{"compound": "Mo₃Si", "space_group": "Pm3̄n", "system": "Si_Mo–V_Mo defect complex", "method": "r2SCAN meta-GGA", "remark": "this method missed its lab check on diffusion in compounds", "E_m [eV]": 1.66, "diffusion activation energy Q, E_f + E_m, stoichiometric composition at 300 °C [eV]": 5.44}
{"compound": "the aqueous cleavage of the Si-N bond of SiF3-N(SiH3)2 (a cluster model of silicon nitride) by acid hydrolysis with H3O⁺", "system": "3 further explicit waters, etchant at 1 mol/L, an alternative to the lowest path found, associative path", "method": "ωB97M-V/C-PCM//B3LYP-D4", "remark": "this method missed its lab check; ωB97M-V's Si-N barriers are far below those from measured etch rates", "ΔG‡ at 25 °C (maximum rise in G from the reactants or any prior minimum) [kJ/mol]": 84.4}
{"compound": "MoP", "space_group": "P6̄m2", "system": "freestanding NW (wire axis ∥ [101̄0], D = 0.92 nm), 26 atoms per unit cell, composition Mo₁₃P₁₃, T = 300 K, transport along the wire axis", "method": "RPBE on rescaled r²SCAN geometries", "remark": "not checked against measurements; functionals differ widely on its moments", "ballistic conductance at -0.2 eV relative to the Fermi level [G₀]": 3.27, "ballistic conductance at -0.1 eV relative to the Fermi level [G₀]": 2.77, "ballistic conductance at +0.1 eV relative to the Fermi level [G₀]": 3.23, "ballistic conductance at +0.2 eV relative to the Fermi level [G₀]": 3.34}
{"compound": "otherwise H-covered Si(001)-2×1", "system": "band of the Ge-N stretch of NH2 bonded to Ge (mixed with the wag of NH2 bonded to Ge; the higher in wavenumber of 2 such; one mode per cell) at the reacting site after the step NH3(g) → NH2* + H* (at the two atoms of one dimer (bare Ge and bare Ge)), 2.4 nm² cell", "method": "r²SCAN+rVV10", "remark": "the product may have lower forms", "harmonic frequency ω [cm⁻¹]": 669, "ω_harm (D in place of H) [cm⁻¹]": 601}
{"compound": "initially bare Ir(100), after adsorbing 10.2 H per nm²", "system": "reaction H(g) → H(surface), 1.18 nm² cell", "method": "r²SCAN+rVV10", "remark": "this method missed its lab check", "average ΔE of reaction over the coverage range from zero to the present coverage [eV]": -3.15}
{"compound": "reaction Rh(acac)(cod)* + O* → Rh(CH3C(O)CHC(CH2)O)(cod)* + OH* on Rh(111)", "system": "acac: acetylacetonate, cod: 1,5-cyclooctadiene", "method": "harmonic transition-state theory on optB88-vdW//rev-vdW-DF2", "remark": "the same calculation in rev-vdW-DF2 missed its lab check on barriers", "log10 of the forward rate coefficient in s⁻¹ per surface site at 200 °C, for unit coverages of the reactants": 3.1, "log10 of the forward rate coefficient in s⁻¹ per surface site at 300 °C, for unit coverages of the reactants": 4.8, "log10 of the forward rate coefficient in s⁻¹ per surface site at 400 °C, for unit coverages of the reactants": 6.0, "log10 of the reverse rate coefficient in s⁻¹ per surface site at 300 °C, for unit coverages of the reacting species": 4.8}
{"compound": "am-HfO₂ with 6.7 F per nm² of surface", "system": "reaction Hf(NMe2)2* + F* + Ga(NMe2)3(g) → Hf(NMe2)3* + GaF(NMe2)2(g) at a top Hf atom (originally bonded to 5 F and 1 O), 1.19 nm² surface cell", "method": "r²SCAN+rVV10", "remark": "not checked against measurements; one patch of a glass that a learned potential made; the surface is metastable, as it has a lower form", "reaction energy ΔE for taking up the ligand [eV]": 0.63}
{"compound": "ZnCaGe", "space_group": "P6₃/mmc", "system": "structure optimized with r2SCAN", "method": "LAK", "remark": "its Fermi surface is small, so slight doping could change this greatly", "ρ₀λ product along a (constant mean free path approximation) [×10⁻¹⁶ Ω m²]": 173, "(ρ₀λ)_c, constant mean free path [×10⁻¹⁶ Ω m²]": 174, "ρ×λ figure of merit (constant mean free path, from the isotropic average of the conductivity tensor) [×10⁻¹⁶ Ω m²]": 173}
{"compound": "S substituting for Al at the coincidence interface of Al-terminated θ-CuAl2(001) with Ti(0001)", "system": "areal solute density 1/1.08 nm⁻², commensurate 3:15 surface cells, θ = 15°, ε(Ti) = 0.1%, -3.6%", "method": "r2SCAN meta-GGA", "remark": "not checked against measurements; an idealized interface, with no sites tried inside the Ti; the partner has distorted; a lower, rearranged form isn't counted; the host has moments that may be an artifact; the interface was relaxed in a higher electronic state; the solute relaxes over 1 Å off that site", "lowest segregation energy, referenced to a substitutional site in bulk CuAl₂ (negative values favour segregation) [eV]": -1.77}
{"compound": "gaseous CdH2", "system": "name: cadmium dihydride", "method": "ωB97X-D3(BJ)", "ZPE correction [eV]": 0.308}
{"compound": "a-SiO₂ slab with 4.1 surface OH per nm²", "system": "reaction [C7H17NO2Si]H* + MoCl5 → [C7H17NO2Si]MoCl4* + HCl at a full inhibitor layer of (3-aminopropyl)triethoxysilane (bound by APTES + H* → SiC7H18NO2* + C2H6O; 1.4 per nm²), supercell area 1.45 nm², p_gas = 10 Pa", "method": "transition-state theory on HSE06-D3(BJ)//r²SCAN+rVV10", "remark": "not checked against measurements; an unconfirmed saddle; one patch of a glass that a learned potential made; the slab has a lower form; with estimated vibrations", "Arrhenius activation energy of the reaction from the adsorbed state at 400 °C [eV]": 0.43, "log10 of the surface reaction rate constant relative to the adsorbed state, k in s⁻¹, T = 400 °C": 9.6, "log k_b (base 10, backward reaction, s⁻¹) at 400 °C": 8.0, "base-10 logarithm of the reactive sticking coefficient, 400 °C": -2.0}
{"compound": "amorphous Ga2O3", "system": "Ga atom (bonded to 5 O; 3.16 Å from the defect) at an O vacancy holding one H (charge -1; as H on metal; the missing O was bonded to 3 Ga; nearest metals Ga at 1.6 Å, Ga at 1.6 Å, Ga at 2.1 Å, Ga at 3.3 Å and Ga at 3.4 Å)", "method": "r2SCAN meta-GGA", "remark": "such values missed their lab check; a learned potential made the glass; metals trap two of the electrons, and in HSE06 such forms are almost never as stable as charge +1", "NQCC C_Q for Ga-71 [MHz]": 20.0, "EFG asymmetry parameter η": 0.85}